Within HSE, ScSn3C3N (space group Pm) (at the lattice parameters of GaSn3C3N) is found to have a calculated minimum vertical band gap of 2.625 eV.